Crystal	Symmetry	System	Functional	Largest single-site spin moment (m_max) [μB]
NiCN2	#63	-	r²SCAN	1.522
GdVO4	-	(100) film, about 7 Å thick	EV93	6.754
MnAl5	P-62m	(10-10) surface, 4.0 Å film	LDA	2.087
2H-SiC	-	Si-site Cu (Cu(Si)), 1 out of 36	r²SCAN	0.620